First-principles data

[r²SCAN] Y2Ni3AuGe4 in P-4m2: average volume per atom = 17 Å^3/atom